| formula | space group | functional | result |
|---|---|---|---|
| KPbBiSe₃ | P2₁/m | r²SCAN+rVV10 shifted to the HSE06 gap | calculated onset above band gap 0.36 eV; onset of direct absorption at 10 per μm 2.26 eV; direct absorption at 589 nm 3.4 per μm; efficiency of an ideal solar cell 0.5 μm thick by direct absorption 20.3 % |
| C₁₂H₈CoN₂O₆ | C2/c | r²SCAN+rVV10 | distance to the next valence band of its spin 0.00 eV |
| ScRh₂Si | I4/mmm | DFT (r2SCAN) | plasma frequency 4.90 eV; rms Fermi velocity 7.01 ×10⁵ m/s; resistivity times mean free path 14.7 ×10⁻¹⁶ Ω m²; lowest plasma frequency 2.13 eV; highest plasma frequency 7.94 eV; resistivity times mean free path along best axis 5.79 ×10⁻¹⁶ Ω m² |
| CrPS4 | C2/m | r²SCAN+rVV10 | electron mass (along c) 0.98 m_e; electron mass (along b) 1.5 m_e; electron mass (normal to the bc plane) 4.7 m_e |
| Zn₃In₂O₆ | P2₁/m | DFT (r2SCAN) | mean Bader basin volume (Zn) 10.3 Å³; mean Bader basin volume (In) 12.9 Å³; mean Bader basin volume (O) 13.5 Å³ |
| Ac₂IF₅ | Immm | DFT (r2SCAN) | electron density of states mass 0.39 m_e; effective density of conduction states at 300 K 6.1e+18 per cm³; distance to the next conduction band 0.93 eV; hole mass 1.4 m_e; hole density of states mass 5.0 m_e; effective density of valence states at 300 K 2.8e+20 per cm³ |
| BaAuN | C2/m | r²SCAN+rVV10 | states at Fermi level with spin-orbit coupling 0.13 per eV per atom |
| Zr₄Nb₂Ga₃C₃ | C2/c | DFT (r2SCAN) | elastic constant (C11) 284 GPa; elastic constant (C12) 79.2 GPa; elastic constant (C13) 101 GPa; elastic constant (C22) 282 GPa; elastic constant (C23) 101 GPa; elastic constant (C33) 257 GPa |
| Ti₅NbSb₂ | P-4m2 | DFT (r2SCAN) | formation energy -0.43 eV/atom |
| MgZn₂O₃ | P-3m1 | DFT (r2SCAN) | mean Bader charge (Mg) 1.75 e; mean Bader charge (Zn) 1.33 e; mean Bader charge (O) -1.47 e |
| NH4Fe(HAsO4)2 | P-1 | r²SCAN+U | mean Bader basin volume (N) 17.3 Å³; mean Bader basin volume (H) 2.2 Å³; mean Bader basin volume (Fe) 7.5 Å³; mean Bader basin volume (As) 7.6 Å³; mean Bader basin volume (O) 15.4 Å³ |
| K₂RaSnPo₄ | I-42m | DFT (r2SCAN) | r2SCAN gap without the coupling 0.71 eV |
| C₆H₅BrN₂ | P2₁/c | r²SCAN+rVV10 | elastic constant (C46) 3.0 GPa |
| La2Ir2Zn3 | C2/m | DFT (r2SCAN) | nearest neighbours (Ir–Zn) 2.56 Å; nearest neighbours (La–Ir) 2.90 Å |
| Tl₂BeGeS₄ | I-4 | DFT (r2SCAN) | quadrupole coupling size (Ge) 14.7 MHz; highest NQR line (Ge) 2.44 MHz; field gradient Vzz (S) 13.9 ×10²¹ V/m²; field gradient's asymmetry (S) 0.16; quadrupole coupling size (S) 23.4 MHz; highest NQR line (S) 11.7 MHz |
| Y4Pd12Ga | Im-3m | DFT (r2SCAN) | electrons per atom (filled shells, Y 4d) 1.9; band centre from the Fermi level (filled shells, Y 4d) -3.11 eV; electrons per atom (filled shells, Pd 4d) 9.3; band centre from the Fermi level (filled shells, Pd 4d) -3.20 eV; electrons per atom (filled shells, Ga 4s) 1.1; band centre from the Fermi level (filled shells, Ga 4s) -7.58 eV |